First-principles data

GGA-PBEsol predicts that HfVO4 [Pc] (no spin) (remark: doubtful) has a DOS within ~0.4 eV of EF of 0.571 states/eV per atom.
GGA-PBE predicts that rhombohedral Al2LuLaO6 [#155] (ε_biax = +1.2% in the (0001) plane) has a calculated lowest direct bandgap of 4.816 eV.
PET-MAD-S 1.6 (machine-learned potential) gives cubic platinum monogermanide (PtGe) [#216] an elastic stiffness coefficient c11 of 125.5 GPa, an elastic stiffness coefficient c12 of 117.6 GPa and an elastic stiffness coefficient c44 of -1.33 GPa.
GGA-PBEsol gives cubic BiPtRhAg [#216] (using the LiRhPtBi cell parameters) a mean distance to the closest neighbouring atom of 2.767 Å and an average distance from the Ag site to its 8 nearest neighbors of 2.767 Å.
PET-MAD-S 1.6 (machine-learned potential) predicts that monoclinic CdAl3Mg10 [#8] has a lowest zone-center optical phonon frequency (negative if imaginary) of 55.64 cm^-1.
DFT-LDA gives SnMoSe4 [P21/m] a DOS within ~0.4 eV of EF of 0.379 states/eV per atom.
MACE-MPA-0 (machine-learned potential) predicts that CoAg3Cu2Sn6 [P-3m1] has an elastic stiffness coefficient c44 of 27.30 GPa.
WC gives tetragonal Ni6PtMn [#123] a magnetic moment per atom of 0.9 μB/atom.
HSE06@PBE predicts that ZrGe3O8 [C222] (-3% biaxial strain in the (100) plane, other dimensions held) has a calculated lowest direct bandgap of 4.859 eV.
GGA-PBE predicts that VFeNiSi [I-4m2] (at 16 GPa) has a DOS within ~0.4 eV of EF of 0.997 states/eV per atom and a largest atomic spin magnetic moment of 0.923 Bohr magnetons.
r²SCAN gives GaB2P3 [P3m1] a volume of 14 Å3/atom.
GGA-PBEsol gives orthorhombic TiSi2O6 [#21] (using the SnSi2O6 cell parameters) a mean distance to the closest neighbouring atom of 1.654 Å and an average distance from the Ti site to its 4 nearest neighbors of 1.814 Å.